Simulation summary

S2Se2TeZn5 (P1, triclinic); HSE06 hybrid DFT (remark: doubtful: it includes the strain energy of another functional's geometry); energy of mixing ΔE_mix (reference states: Zn5S3Se2 and Zn5Te3Se2, both in space group C2) 14.95 meV/atom
24R-silicon carbide (R3m, rhombohedral), Cu_Si defect (site 5 of 8), Cu doping level: 12.5%; r2SCAN meta-GGA; calculated occupied-unoccupied gap 0.000 eV
Au3Ga4SbSr2 (C222, orthorhombic), Zn_Ga defect (site 1 of 3), 1 of 12 replaced; HSE06 hybrid DFT (remark: doubtful: it includes the strain energy of another functional's geometry); ΔE_sub 0.27 eV
L12 Cu3Pt, Sn_Pt defect, 1 of 8 replaced; r2SCAN meta-GGA; ΔE_sub 0.40 eV